Simulation summary

Task: estimate the rMS-RPBEl result for Bi_Pb in Tl2Pb2Se3 [P-1, No. 2] (1/8 substitution).
Answer: calculated gap between filled and empty levels 0.000 eV

Q: What does hybrid DFT (HSE06) give for Sc_W in 2H-WTe2 (1/8 substitution)?
A: The calculated gap between filled and empty levels is 0.116 eV.

Q: What does evGW0@r²SCAN give for neutral Va_B in HgB2SnO6 [R-3, No. 148] (cell size N_atoms = 40)?
A: The calculated gap between filled and empty levels is 2.280 eV.

Q: What does hybrid DFT (HSE06) give for Sn_Ge in Sr3GeN3 [R-3, No. 148] (1/6 substitution)?
A: The calculated gap between filled and empty levels is 0.861 eV.

Q: What does DFT-PBEsol give for Sb_Se (next to 1 Ag, 2 Al and 1 Sn) in AgAlSnSe4 [Imma, No. 74] (1/16 substitution)?
A: The calculated gap between filled and empty levels is 0.000 eV.

Task: estimate the N12 result for HgZnTe2 [C222].
Answer: calculated gap between filled and empty levels 0.127 eV

Task: estimate the DD-r²SCANH result for Hg_B in K2LiBO3 [C2, No. 5] (1/4 substitution).
Answer: calculated gap between filled and empty levels 4.936 eV, net spin moment of the cell 1 μB and largest spin moment on one atom 0.758 μB

Q: What does hybrid DFT (HSE06) give for N_O (site 4 of 6) in MgO [P3m1, No. 156] (1/24 substitution)?
A: The calculated gap between filled and empty levels is 2.334 eV, the net spin moment of the cell is 1 μB and the largest spin moment on one atom is 0.685 μB.

Q: What does DFT-PBEsol give for neutral Va_P (site 5 of 7) in Ga7AlP7As [Cm, No. 8] (cell size N_atoms = 32)?
A: The calculated gap between filled and empty levels is 0.000 eV.

Task: estimate the hybrid DFT (HSE06) result for MnTe2S6 [C2/m, No. 12].
Answer: calculated gap between filled and empty levels 0.075 eV and largest spin moment on one atom 3.422 μB

Task: estimate the M08-SO result for a neutral V-on-Li antisite (next to 4 Li, 4 N and 2 V) in Li7VN4 [P42/nmc] (48-atom cell).
Answer: calculated gap between filled and empty levels 4.929 eV

Task: estimate the DFT-PBEsol result for a neutral Cd vacancy (next to 4 Te) in Cd3Hg2SeTe4 [R3m] (40-atom cell).
Answer: calculated gap between filled and empty levels 0.000 eV

Task: estimate the DFT-PBEsol result for Sb_In (next to 2 P and 2 Te) in AgIn3P2Te2 [P-4m2, No. 115] (1/12 substitution).
Answer: calculated gap between filled and empty levels 0.000 eV

Q: What does hybrid DFT (HSE06) give for neutral Va_In (site 2 of 3) in CsIn5S8 [C2/m, No. 12] (cell size N_atoms = 28)?
A: The calculated gap between filled and empty levels is 0.872 eV, the net spin moment of the cell is 1 μB and the largest spin moment on one atom is 0.352 μB.

Task: estimate the HSE06+D3(BJ) result for Pt substituting for Ga (site 1 of 2) in gamma-GaSe [R3m] (1 in 14).
Answer: calculated gap between filled and empty levels 0.000 eV, net spin moment of the cell 1 μB and largest spin moment on one atom 0.367 μB

Task: estimate the DD-RSH-CAM result for Sb_S in Be2SSe [I-42d, No. 122] (1/8 substitution).
Answer: calculated gap between filled and empty levels 0.000 eV

Task: estimate the DFT (LDA) result for Bi substituting for Ge in hexagonal-diamond Ge [P63/mmc] (1 in 48).
Answer: calculated gap between filled and empty levels 0.000 eV

Task: estimate the HSE12s result for Te_Br in ScBi2S4Br [C2/m, No. 12] (1/6 substitution).
Answer: calculated gap between filled and empty levels 1.113 eV, net spin moment of the cell 1 μB and largest spin moment on one atom 0.621 μB

Q: What does HSE06+D3(BJ) give for Te substituting for Se (3-fold site) in Bi10Se3 [R-3m] (1 in 12)?
A: The calculated gap between filled and empty levels is 0.000 eV.

Q: What does hybrid DFT (HSE06) give for Er_Nb in palmierite-type Ba3Nb2O8 [R-3m, No. 166] (1/4 substitution)?
A: The calculated gap between filled and empty levels is 0.969 eV, the net spin moment of the cell is 5 μB and the largest spin moment on one atom is 3.063 μB.

Task: estimate the hybrid DFT (HSE06) result for neutral Ga_As (next to 1 Al and 3 Ga) in Ga3AlAs2Sb2 [P1, No. 1] (cell size N_atoms = 32) (remark: doubtful: a hybrid seldom loses a moment, so this one has probably kept a false state from its start).
Answer: calculated gap between filled and empty levels 0.000 eV, net spin moment of the cell 0.000 μB and largest spin moment on one atom 0.000 μB

Task: estimate the DFT-PBEsol result for Si_As (site 3 of 3) in Al7N2As5 [Cm, No. 8] (1/10 substitution) (remark: doubtful: it relaxed to a cell whose proportions differ from the given one's by over 8%).
Answer: calculated gap between filled and empty levels 0.000 eV

Task: estimate the mBEEF result for Se substituting for P (site 1 of 2) in In4P3Sb [Pmm2] (1 in 12).
Answer: calculated gap between filled and empty levels 0.000 eV

Task: estimate the HSE06+D3(BJ) result for Bi substituting for Sn in HfSnPt2S8 [Cm] (1 in 4).
Answer: calculated gap between filled and empty levels 0.640 eV, net spin moment of the cell 1 μB and largest spin moment on one atom 0.145 μB